DFT results

With r²SCAN+rVV10, we obtain for monoclinic BeAl2Ge2As4 (C2) an E_form of -0.36 eV/atom.

Calculations on monoclinic Y2Sc3Ni3 (P21/c) with r²SCAN yield an E_form of -0.30 eV/atom.

Calculations on YScMnNiIr (Cm) with r²SCAN yield an E_form of -0.58 eV/atom.

With r²SCAN+U, we obtain for ScTiOsO6 (P1) an E_form of -2.52 eV/atom.